Simulation summary

Formula & Space group & Case & Functional & Remark & Volume [Å³ per atom] \\
\hline
Sc$_{2}$GaSi$_{2}$ & P4/mbm & - & HSE06 & - & 17.3 \\
MgZr3 & Pmmn & - & SevenNet-l3i5 (machine-learned potential) & - & 22.6 \\
Rh$_{3}$Ir & Pm$\bar{3}$m & uniaxial strain ∥ [001]: -1.5% & PBEsol & - & 13.5 \\
AgCuAsO4 & I-4 & - & HSE06 & doubtful: it relaxed to a cell whose proportions differ from the given one's by over 8% & 14.5 \\
ordered LaIn$_{0.5}$Ga$_{0.5}$ & Fm$\bar{3}$m & - & rMS-RPBEl & - & 29.0 \\
NaBiHf2O6 & Imm2 & - & vdW-DF3-opt1 & - & 13.1 \\
MnNi5 & P-6m2 & - & OFR2 & doubtful & 10.5 \\
Na4BaP2 & R-3m & - & WC & - & 25.0 \\
CsKNa2Te2 & P4mm & - & r2SCAN & - & 38.1 \\
ordered Cd$_{0.25}$Hg$_{0.75}$Te & R3m & at 0.5 GPa & GAM & - & 38.6 \\
ordered In$_{0.5}$Ga$_{0.5}$F$_{3}$ & R$\bar{3}$ & - & PET-OMAD-S (machine-learned potential) & - & 13.4 \\
ordered PbSi$_{1.5}$Ge$_{0.5}$C$_{2}$ & I$\bar{4}$m2 & - & PBEsol & - & 15.0 \\